Simulation summary

compound, symmetry, system, functional, remark, result
pyrochlore Ho2Sn2O7, -, -, "r2SCANh, of the electrons alone, at long wavelengths", -, birefringence 0.000; refractive index 1.960
Cu2MgSiTeS3, Cm, -, r2SCAN meta-GGA, -, density 4.07 g/cm³; energy above competing phases 71 meV/atom; cohesive energy 3.84 eV/atom
Mg3HgTe4, I-42m, -, r2SCAN+rVV10, -, density 4.83 g/cm³; energy above competing phases 10 meV/atom; cohesive energy 2.83 eV/atom
YbSn3, Pm-3m, (211) surface, r2SCAN meta-GGA, -, work function 3.9 eV
ZnInGaS4, I-4, -, r2SCAN meta-GGA, -, net moment 0.0 μB/atom
Rh2TaGa, Fm-3m, (111) surface, r2SCAN meta-GGA, -, surface energy 1.6 J/m2
CuZn2AlTe4, I-42m, -, HSE06 hybrid DFT, -, computed band gap 2.2 eV
ordered Sn0.125Ge0.875Te, R3m, -, HSE06 hybrid DFT, -, computed band gap 0.6 eV
YPd5Al2, I4/mmm, (100) slab, r2SCAN meta-GGA, -, work function 4.3 eV
Sr2Sc2O5, Cmce, (110) slab, r2SCAN meta-GGA, perhaps lowered by a distortion, surface energy 0.9 J/m2
Ca5ScO6, C2/m, -, r2SCAN meta-GGA, -, density 3.59 g/cm³; energy above competing phases 47 meV/atom; cohesive energy 5.80 eV/atom; states at Fermi level 0.18 per eV per atom
A15 Zr3Au, Pm-3n, (321) surface, r2SCAN meta-GGA, -, work function 3.5 eV
WRh, Pmma, (100) slab, r2SCAN meta-GGA, -, surface energy 2.6 J/m2
Rb2Zn2O3, C2/m, -, r2SCAN meta-GGA, -, volume 16 Å³/atom
SrMg3SnN4, Cm, -, a fit to the RPA's screening (on r2SCAN's bands), -, inverse range of the screening 1.31 Å⁻¹
Ba3Mo2O7, I4/mmm, -, r2SCAN+U, -, computed band gap 0.7 eV